{"compound": "gas-phase ion-pair formation e⁻ + Si(NH2)(OMe) → Si(NH2)⁺ + OCH3⁻ + e⁻", "method": "B2GP-PLYP-D3(BJ)//ωB97X-D3(BJ)", "remark": "not checked against measurements", "thermochemical threshold energy at 0 K [eV]": 9.89}
{"compound": "reaction W(CO)4(NH3)(g) + e⁻ → W(CO)4⁻(g) + NH3(g)", "method": "PBE0-D3(BJ)//ωB97X-D3(BJ)", "remark": "not checked against measurements", "thermochemical threshold energy at 0 K [eV]": -0.49}
{"compound": "gas-phase dissociative electron attachment e⁻ + tfac → CH3C(O)CHCCF3 + O⁻", "system": "parent molecule: the neutral radical of the trifluoroacetylacetonato ligand", "method": "B2GP-PLYP-D3(BJ)//ωB97X-D3(BJ)", "remark": "not checked against measurements", "thermochemical threshold energy at 0 K [eV]": 3.94}
{"compound": "gas-phase dissociative ionization e⁻ + Zr(tBu)Cl3 → Zr(tBu)Cl2 + Cl⁺ + 2 e⁻", "method": "PBE0-D3(BJ)//ωB97X-D3(BJ)", "remark": "not checked against measurements", "thermochemical threshold energy at 0 K [eV]": 17.98}